DFT results

Formula	Method	Remark	Dissociation energy at 0 K [eV]
gas-phase dissociation Rh(EtCp)(C2H4)2⁺ → Rh(EtCp)(C2H4) + C2H4⁺	ωB97M-V//ωB97X-D3(BJ)	not checked against measurements	5.16